[a collision-limit estimate on ωB97M(2)//PBE0-D3(BJ)] gas-phase reaction GeH3I → GeH3 + I (remark: not checked against measurements): log₁₀ of the upper-bound high-pressure-limit rate coefficient in s⁻¹ at 200 °C = -14.3, log₁₀ of the upper-bound high-pressure-limit rate coefficient in s⁻¹ at 300 °C = -9.0, log₁₀ of the upper-bound high-pressure-limit rate coefficient in s⁻¹ at 400 °C = -5.3